Hf$_{4}$TeSe$_{3}$ (No. 5) | DFT-PBEsol | Hill-averaged shear modulus G$_{H}$: 71.75 GPa | polycrystalline Young's modulus (Hill): 182.3 GPa | maximum phonon frequency at Γ (simulation cell): 234.1 cm-1 | energy of mixing ΔE$_{mix}$ (reference states: HfSe and HfTe, both in space group I41md): 41.51 meV per atom | Poisson's ratio (Hill): 0.270 | longitudinal sound velocity v$_{l}$ (polycrystalline): 4.496 km s⁻¹